Computed values

compound  system  method  remark  ⁷¹Ga C_Q [MHz]
amorphous InGaZnO4 (cooled at 3 K/ps)  Ga atom (bonded to 4 O at 1.80 to 1.93 Å), defect-free, quenched sample 4  HSE06 on r2SCAN geometries  such values missed their lab check; a learned potential made the glass  -15.8